{"formula": "Sr2Bi2O2S3", "sg": "C2/m, No. 12", "xc": "r²SCAN", "r.m.s. amplitude of vibration of oxygen parallel to the a axis at 298 K [angstrom]": 0.104, "square root of the b-axis mean-square displacement of O at 298 K [angstrom]": 0.099, "rms thermal displacement of O atoms parallel to c at 298 K [angstrom]": 0.099, "r.m.s. amplitude of vibration of sulfur parallel to the a axis at 298 K [angstrom]": 0.113, "square root of the b-axis mean-square displacement of S at 298 K [angstrom]": 0.107, "rms thermal displacement of S atoms parallel to c at 298 K [angstrom]": 0.149}
{"formula": "Mn2VF6", "sg": "P4_2/mnm, No. 136", "xc": "r²SCAN+U", "nearest-neighbour V–F distance [angstrom]": 2.08, "nearest-neighbour Mn–F distance [angstrom]": 2.11}
{"formula": "Na2Ho2B2TeO10", "sg": "P21/c", "xc": "r²SCAN", "total (electronic + ionic) dielectric constant": 10}
{"formula": "Ag(C8H6ON4S)(PF6)", "sg": "Cm, No. 8", "xc": "r²SCAN+rVV10 and r²SCAN", "ν of the strongest IR band [cm⁻¹]": 795, "highest infrared intensity among the vibrational modes [km/mol]": 733, "combined IR intensity of all vibrational modes [km/mol]": 4107, "maximum polar-mode LO frequency ωLO [cm⁻¹]": 3244}
{"formula": "HgAsP", "sg": "R3m, No. 160", "case": "p-type conduction", "xc": "HSE06 with spin–orbit coupling", "Seebeck coefficient α for a doping density of 1e+18/cm³ at 900 K [μV/K]": 28, "Seebeck coefficient α for a doping density of 1e+19/cm³ at 900 K [μV/K]": 408, "Seebeck coefficient α for a doping density of 1e+20/cm³ at 900 K [μV/K]": 248, "Seebeck coefficient α for a doping density of 1e+21/cm³ at 900 K [μV/K]": 100}
{"formula": "Bi3AlO6", "sg": "Cmc2_1, No. 36", "case": "p-type conduction", "xc": "HSE06 with spin–orbit coupling", "(PF/τ)_max (300 K) [×10¹⁰ W/(m K² s)]": 16, "(PF/τ)_max (600 K) [×10¹⁰ W/(m K² s)]": 26, "(PF/τ)_max (900 K) [×10¹⁰ W/(m K² s)]": 29}
{"formula": "LaInO3 (lanthanum indate)", "sg": "P6_3cm, No. 185", "xc": "r²SCAN", "E_form [eV atom⁻¹]": -2.8}
{"formula": "YScGe2O7", "sg": "C2, No. 5", "xc": "r²SCAN", "remark": "signs depend on the cell's orientation", "electro-optical coefficient r43 [pm/V]": -1.49, "electro-optical coefficient r32 [pm/V]": -1.34, "electro-optical coefficient r61 [pm/V]": 1.25, "electro-optical coefficient r52 [pm/V]": 0.71, "electro-optical coefficient r22 [pm/V]": -0.66, "electro-optical coefficient r63 [pm/V]": 0.65}
{"formula": "YCuW2O8", "sg": "P-1, No. 2", "case": "p-type conduction", "xc": "r²SCAN with spin–orbit coupling", "remark": "The undoped crystal's own electrons and holes change the coefficient by 10 μV/K or more up to 10¹⁸ per cm³ at 900 K, and the second set's often at heavier doping and lower temperature too. Those values hang on the gap, and on giving electrons and holes the same relaxation time. r2SCAN usually makes a gap too narrow. HSE06 gives these bands a gap of 2.35 eV", "Seebeck coefficient α for a doping density of 1e+18/cm³ at 600 K [μV/K]": 752, "Seebeck coefficient α for a doping density of 1e+19/cm³ at 600 K [μV/K]": 554, "Seebeck coefficient α for a doping density of 1e+20/cm³ at 600 K [μV/K]": 357, "Seebeck coefficient α for a doping density of 1e+21/cm³ at 600 K [μV/K]": 166}
{"formula": "O3-lithium chromium oxide", "case": "at 300 K", "xc": "r²SCAN+U", "cutoff frequency for 50% of the phonon heat transport in 100 nm grains [cm⁻¹]": 189, "cutoff frequency for 90% of the phonon heat transport in 100 nm grains [cm⁻¹]": 333}
{"formula": "1T-PtS2", "sg": "P-3m1", "xc": "r²SCAN", "one-dimensional root-mean-square displacement of sulfur at 0 K [pm]": 4.6, "one-dimensional root-mean-square displacement of sulfur at 300 K [pm]": 8.8, "one-dimensional root-mean-square displacement of platinum at 0 K [pm]": 2.9, "one-dimensional root-mean-square displacement of platinum at 300 K [pm]": 7.9}
{"formula": "chalcopyrite magnesium silicon nitride", "sg": "I-42d, No. 122", "case": "free carriers (electrons)", "xc": "r²SCAN with spin–orbit coupling", "Seebeck coefficient α for a doping density of 1e+18/cm³ at 600 K [μV/K]": -473, "Seebeck coefficient α for a doping density of 1e+19/cm³ at 600 K [μV/K]": -278, "Seebeck coefficient α for a doping density of 1e+20/cm³ at 600 K [μV/K]": -109}